Simulation summary

With r2SCAN with HSE06 band edges, we obtain for VGe2 on Si(110) an electron barrier of 0.33 eV and a hole barrier of 0.79 eV.